{"formula": "diamond cubic Si", "sg": "Fd-3m", "case": "Ge on Si's site next to interstitial Si, charge +1, spin 1/2, about Cs symmetry, nucleus: Si with 4 Si at 2.35 to 2.38 Å, 3.06 Å from the atom with the most spin, mean of 2 alike", "xc": "DD-PBE0 on HSE06 geometries", "remark": "this charge is never the stable one; the isotropic part lacks core polarization", "²⁹Si isotropic hyperfine coupling constant [MHz]": -16.9, "anisotropic part b of the silicon-29 hyperfine interaction (where A∥ = a + 2b) [MHz]": -1.61}